First-principles data

Sr₂RuH₆ [Fm-3m, no. 225] / PBEsol / enthalpy of formation -0.65 eV/atom
AlIn₃NPAs₂ [Pmm2, no. 25] / r2SCAN / enthalpy of formation -0.30 eV/atom
In₂AlTeSe₂ [Cm, no. 8] / r²SCAN+D3(BJ) / enthalpy of formation -0.60 eV/atom
CaZnSe₂ [Cmmm, no. 65] / HSE06 / enthalpy of formation -1.33 eV/atom
RuRh₂Pt₆ [C2/m, no. 12] / r²SCAN+SOC / enthalpy of formation 0.00 eV/atom
La₂YAg₆Al₆ [Fmmm, no. 69] / TM (remark: doubtful: it includes the strain energy of another functional's geometry) / enthalpy of formation -0.26 eV/atom
Pd7SnP2 [Fmmm] / r²SCAN+D3(BJ) (remark: doubtful: it includes the strain energy of another functional's geometry) / enthalpy of formation -0.55 eV/atom
ordered Zr₀.₅Ti₁.₅Ta₃Si₄ [P1, no. 1] / r2SCAN / enthalpy of formation -0.73 eV/atom
TaCo₃ [I4/mmm, no. 139] / HSE06 (remark: doubtful: it includes the strain energy of another functional's geometry) / enthalpy of formation 0.00 eV/atom
Ba₃TaTi₂O₉ [P-3m1, no. 164] / r2SCAN / enthalpy of formation -3.37 eV/atom
ScAuSnS4 [Imma] / LDA (remark: doubtful: it includes the strain energy of another functional's geometry) / enthalpy of formation -0.92 eV/atom
Ta₂Au [Fmmm, no. 69] / PBEsol / enthalpy of formation -0.13 eV/atom
Ca₄La [R-3m, no. 166] / vdW-DF-C09 (remark: doubtful: it includes the strain energy of another functional's geometry) / enthalpy of formation 0.06 eV/atom
HfZn₃AlGa₂ [C2/m, no. 12] / r2SCAN / enthalpy of formation -0.18 eV/atom
Ca₄Ag₃PdZn₂ [C2, no. 5] / PBEsol / enthalpy of formation -0.38 eV/atom
ZrTiSi [P4/nmm, no. 129] / LDA (remark: doubtful: it includes the strain energy of another functional's geometry) / enthalpy of formation -0.82 eV/atom
Ti₃MoGa₂ [P4/mmm, no. 123] / HSE06 (remark: doubtful: it includes the strain energy of another functional's geometry) / enthalpy of formation -0.43 eV/atom
Ca2Ni [Pnma] / LDA (remark: doubtful: it includes the strain energy of another functional's geometry) / enthalpy of formation -0.11 eV/atom
Ni₂CuAl₅ [R3m, no. 160] / r²SCAN+rVV10 / enthalpy of formation -0.15 eV/atom
Ba2Pt2Ga2SnPbGe2 [C2] / optB88-vdW (remark: doubtful: it includes the strain energy of another functional's geometry) / enthalpy of formation -0.65 eV/atom
BaLaVO₄ [Cmcm, no. 63] / r2SCAN / enthalpy of formation -3.14 eV/atom
Ba₅Mg [C2/m, no. 12] / PBEsol / enthalpy of formation 0.00 eV/atom
SrCaCo4Ga4 [F222] / MACE-MPA-0 (machine-learned potential) / enthalpy of formation -0.22 eV/atom
MnPt₄Co₅ [P4/m, no. 83] / r2SCAN (remark: doubtful: it includes the strain energy of another functional's geometry) / enthalpy of formation -0.13 eV/atom